First-principles data

Compound	Space group	Method	Result	experiment
KOCN	#160	r²SCAN	EFG V$_{zz}$ (O) 11.5 ×10²¹ V/m²; quadrupole asymmetry parameter for oxygen 0.00; magnitude of C$_{Q}$(O) 7.11 MHz; highest nuclear quadrupole resonance frequency of oxygen 2.13 MHz; EFG V$_{zz}$ (N) -1.24 ×10²¹ V/m²; quadrupole asymmetry parameter for nitrogen 0.00	-
Ti3Al4C6	R-3m	r²SCAN	intraband plasma frequency 2.80 eV; RMS Fermi velocity 4.42 ×10⁵ m/s; electrical resistivity times electron MFP 30.2 ×10⁻¹⁶ Ω m²; smallest principal plasma frequency 0.67 eV; maximum Drude plasma frequency 3.40 eV; product of resistivity and electron mean free path along the most favourable axis 20.6 ×10⁻¹⁶ Ω m²	-
η-Mn3N2	I4/mmm	r²SCAN	elastic modulus c$_{11}$ 285 GPa; elastic modulus c$_{12}$ 47.9 GPa; elastic modulus c$_{13}$ 56.5 GPa; elastic modulus c$_{33}$ 361 GPa; elastic modulus c$_{44}$ 70.2 GPa; elastic modulus c$_{66}$ 86.0 GPa	-
rubidium ytterbium sulfide RbYbS$_{2}$	#166	r²SCAN+rVV10	bulk modulus 47 GPa	-
TbB2	P6/mmm	r²SCAN	Tb 5d orbital occupancy per atom 2.0; DOS-weighted average of E − E$_{F}$ over occupied Tb 5d states -2.77 eV; B 2p orbital occupancy per atom 2.4; DOS-weighted average of E − E$_{F}$ over occupied B 2p states -2.84 eV	-
Fe-Rh-Pd compound FeRh$_{6}$Pd	#123	r²SCAN	ρλ product along the least favorable axis 10.6 ×10⁻¹⁶ Ω m²	-
VF$_{3}$·3H$_{2}$O	#160	HSE06	calculated E$_{g}$ 3.93 eV	-
cesium sodium molybdenum fluoride CsNa$_{2}$MoF$_{6}$	#14	r²SCAN+U	effective density of states at the valence band edge at 300 K 1.4e+21 cm⁻³; splitting between the top valence band and the next same-spin band 0.00 eV	-
Ba-Ca-Zn-Ga compound BaCaZn$_{2}$Ga$_{2}$	#164	r²SCAN	interband part of Im ε(ω) at a photon energy of 3 eV 11; interband part of Im ε(ω) at a photon energy of 5 eV 4.9	-
strontium cobalt scandium oxide Sr$_{2}$CoScO$_{5}$	#4	r²SCAN+U shifted to the HSE06 gap	n$_{b}$(589 nm) 2.05; RI at 589 nm (6° from the c axis) 2.07; refractive index at 589 nm nearly parallel to a* 2.09	-
Ba4AuGa	P4/mmm	r²SCAN+rVV10	400–700 nm absorption cross section per volume of a sphere in water in the small-particle limit 38 μm²/μm³; 700–1350 nm absorption cross section per volume of a sphere in water in the small-particle limit 8.3 μm²/μm³	-
C$_{12}$H$_{6}$F$_{2}$N$_{2}$O$_{4}$Zn	#43	r²SCAN+rVV10	average volume per atom 10.6 A^3/atom	-
NiMn2Ti3(PO4)6	R3	r²SCAN+U shifted to the HSE06 gap	E$_{onset}$ (direct absorption, α = 1/μm) 3.74 eV; calculated absorption edge offset above E$_{g}$ 0.17 eV; E$_{onset}$ (direct absorption, α = 10/μm) 4.35 eV; direct absorption coefficient at 589 nm 0.00 per μm; η$_{max}$ of an ideal 0.5 μm thick solar cell (direct transitions only) 0.5 %	-
Fe2PaO4	C2/m	r²SCAN+U	average volume per atom 14.0 A^3/atom	-
BaMn8O16	P2/c	r²SCAN+U	EFG V$_{zz}$ (Ba) 8.13 ×10²¹ V/m²; quadrupole asymmetry parameter for barium 0.78; magnitude of C$_{Q}$(Ba) 46.4 MHz; highest nuclear quadrupole resonance frequency of barium 25.5 MHz	-
lithium mercury manganese chloride Li$_{2}$HgMnCl$_{6}$	#146	HSE06	calculated E$_{g}$ 3.24 eV	-
Co3As	Cmcm	r²SCAN	intraband plasma frequency 4.61 eV; RMS Fermi velocity 4.36 ×10⁵ m/s; electrical resistivity times electron MFP 12.3 ×10⁻¹⁶ Ω m²; smallest principal plasma frequency 3.39 eV; maximum Drude plasma frequency 5.23 eV; product of resistivity and electron mean free path along the most favourable axis 9.04 ×10⁻¹⁶ Ω m²	-
Co-Cu compound Co$_{8}$Cu	#139	r²SCAN	modulus of elasticity in shear 91.9 GPa; Young's modulus 240 GPa; Poisson's ratio ν 0.30; density ρ 9.06 g/cm3; hydrostatic bulk modulus 204 GPa; universal anisotropy index (5G_V/G$_{R}$ + K$_{V}$/K$_{R}$ − 6) 2.0	-
molybdenum oxide MoO$_{3}$	#2	r²SCAN	modulus of elasticity in shear 33.9 GPa; Young's modulus 77.1 GPa; Poisson's ratio ν 0.14; density ρ 4.47 g/cm3; hydrostatic bulk modulus 28.1 GPa; universal anisotropy index (5G_V/G$_{R}$ + K$_{V}$/K$_{R}$ − 6) 1.6	MoO3 (Pnma): density = 4.7 g/cm³ (given as relative density)
C$_{16}$H$_{13}$Br$_{2}$NO	#11	r²SCAN+rVV10 shifted to the HSE06 gap	n$_{b}$(589 nm) 1.59; index of refraction at 589 nm along a principal axis tilted 16° from a 2.05; RI at 589 nm (34° from the c axis) 2.34	-
SrAu$_{2}$GeSe$_{4}$	#23	r²SCAN+rVV10	calculated direct gap E$_{g}$,dir with spin-orbit coupling included 0.69 eV	-
gadolinium chromium silicide GdCr$_{2}$Si$_{2}$	#139	r²SCAN	intraband plasma frequency 3.11 eV; RMS Fermi velocity 3.64 ×10⁵ m/s; electrical resistivity times electron MFP 20.1 ×10⁻¹⁶ Ω m²; smallest principal plasma frequency 2.74 eV; maximum Drude plasma frequency 3.28 eV; product of resistivity and electron mean free path along the most favourable axis 18.7 ×10⁻¹⁶ Ω m²	-
CdZnO2	Pmn21	r²SCAN	bulk-to-shear modulus ratio 4.74; longitudinal speed of sound 5.00 km/s; transverse acoustic velocity 2.03 km/s; mean acoustic wave velocity 2.30 km/s; T$_{Debye}$ 285 K; κ$_{ph}$,min 0.88 W/(m K)	-
Ba-Co-Ga compound BaCo$_{2}$Ga$_{3}$	#63	r²SCAN	EFG V$_{zz}$ (Ba) -14.0 ×10²¹ V/m²; quadrupole asymmetry parameter for barium 0.14; magnitude of C$_{Q}$(Ba) 79.9 MHz; highest nuclear quadrupole resonance frequency of barium 40.1 MHz; EFG V$_{zz}$ (Co) 1.82 ×10²¹ V/m²; quadrupole asymmetry parameter for cobalt 0.76	-